Simulation summary

atomic Mo adsorbed on the Mo/Si-terminated surface of (110)-oriented C11b MoSi2, unreconstructed; RPBE + transition-state theory with r2SCAN vibrations (remark: the same calculation in r2SCAN missed its lab check on pure metals' adatoms; its lowest form is Mo on Si's site plus Si adatom; uses lower magnetic states in which it wasn't relaxed; this ideal face wouldn't be stable in equilibrium); decimal logarithm of the defect diffusivity in cm²/s for surface migration across [-110] at 300 °C: -17.1